Computed values

We ran HSE06 on Cd at the Mg position (next to 3 In, 3 Ir, 4 Mg and 1 Ni) in Mg4IrNiIn2 [P-6m2] (1 in 16) and found that its DOS within ~0.4 eV of E_F is 0.375 states/eV per atom.